First-principles data

* AlB2-type TiB2 [P6/mmm], V substituting for Ti, 1 in 8: DFT-PBEsol density of states within about 0.4 eV of the Fermi level 0.183 states/eV per atom
* SnGe2SeTe2 [P3m1, #156]: DFT (LDA) elastic constant C33 52.51 GPa, elastic constant C44 36.48 GPa, Poisson's ratio (Hill average) 0.236, longitudinal speed of sound in a polycrystal 3.620 km/s, transverse speed of sound in a polycrystal 2.128 km/s, elastic Debye temperature 237.4 K
* hcp La [P63/mmc], (10-10) surface, 6.3 Å film: DFT-PBEsol work function 3.07 eV; vs experiment: La (α, hexagonal, P63/mmc): work function = 3.5 eV
* In3Sn [I4/mmm]: DFT-r2SCAN (remark: doubtful: it includes the strain energy of another functional's geometry) formation energy 0.07 eV/atom